We ran MACE-MPA-0 (machine-learned potential) on Y2ScAlN4 in R3m and found that its arithmetic mean of the Voigt and Reuss shear moduli is 104.9 GPa, its aggregate Young's modulus Y (VRH) is 264.7 GPa, its C11 is 332.9 GPa, its C12 is 131.2 GPa, its C13 is 90.13 GPa and its C33 is 374.9 GPa.
We ran MACE-MPA-0 (machine-learned potential) on V(O)^{0} in cristobalite-type BAsO4 in I-4 (relative to the pure elements, supercell of 30 atoms) and found that its E_f is 2.49 eV.
When TaCu in R-3m is calculated with PET-OMAD-S (machine-learned potential), the mean atomic volume is 15.0 Å³/atom.
We ran PBE on LuInO3 in C2/m and found that its minimum distance between any two atoms is 2.082 Å.
When Zr(Ti) in TiSi in Cmmm (substituted fraction x = 1/16) is calculated with PBE, the substitution energy E_sub is 0.14 eV.
When a MoGeSi(110) slab in I4mm (9.2 Å thick layer) is calculated with PBEsol, the work function Φ is 4.32 eV.
When Mg6SiGe2 in Immm is calculated with PBE+D3(BJ), the arithmetic mean of the Voigt and Reuss shear moduli is 49.57 GPa, the aggregate Young's modulus Y (VRH) is 116.9 GPa, the Poisson's ratio (Voigt–Reuss–Hill average) is 0.179, the isotropic aggregate V_P is 6.750 km/s, the speed of sound (shear waves, polycrystal) is 4.222 km/s and the Debye temperature Θ_D from the average sound velocity is 500.4 K.
We ran PBEsol on Ga(Ge) in A15 Mo3Ge (dopant: Ga, 25%) and found that its density of states within about 0.4 eV of the Fermi energy is 0.496 states/eV per atom.